Computed values

YGeSi [Cmcm, No. 63] / r²SCAN / bulk modulus: 83 GPa
V3O2Te4 [C2/m, No. 12] / r2SCAN+rVV10 / site moments (O): -0.08 μB
ordered MgSn0.5Si0.5P2 [I-4, No. 82] / r²SCAN / field gradient Vzz (Sn): -0.52 ×10²¹ V/m² / field gradient's asymmetry (Sn): 0.00 / field gradient Vzz (Si): 0.31 ×10²¹ V/m² / field gradient's asymmetry (Si): 0.00 / field gradient Vzz (P): -7.64 ×10²¹ V/m² / field gradient's asymmetry (P): 0.92
CuPdP2O7 [C2/c] / r²SCAN / bulk modulus: 64 GPa
Mo2Rh2Pt5 intermetallic [C2/m, No. 12] / r²SCAN / mean interband ε2 from 800 to 2500 nm: 80
Ag2Te2O7 [Imma, No. 74] / r²SCAN / states at the Fermi level: 0.093 per eV per atom
Fr2AgBiI6 [Fm-3m] / r2SCAN+rVV10 shifted to the HSE06 gap / direct absorption at 589 nm: 0.00 per μm / efficiency of an ideal solar cell 0.5 μm thick by direct absorption: 7.5 %
ZrCl4 (zirconium chloride) [Pca2_1, No. 29] / r2SCAN+rVV10 / distance to the next valence band: 0.00 eV
La5NbN6 (lanthanum niobium nitride) [C2/m, No. 12] / r²SCAN / states at the Fermi level per eV per atom of its element (La 5d): 0.38 / states at the Fermi level per eV per atom of its element (La 4f): 0.058 / states at the Fermi level per eV per atom of its element (Nb 4d): 0.19 / states at the Fermi level per eV per atom of its element (N 2p): 0.070
NiPt2Au [R-3m] / r²SCAN / resistivity times mean free path along worst axis: 15.4 ×10⁻¹⁶ Ω m² / spin polarisation of current: 11 %
Mg2NiGa intermetallic [P6_3/mmc, No. 194] / r²SCAN / colour CIELAB (L*): 81 / colour CIELAB (a*): 4 / colour CIELAB (b*): 9 / colour CIELAB (C*): 10
TaVAl intermetallic [Imma, No. 74] / r²SCAN / plasma frequency: 3.32 eV / rms Fermi velocity: 3.12 ×10⁵ m/s / resistivity times mean free path: 15.3 ×10⁻¹⁶ Ω m² / lowest plasma frequency: 2.68 eV / highest plasma frequency: 3.88 eV / resistivity times mean free path along best axis: 10.9 ×10⁻¹⁶ Ω m²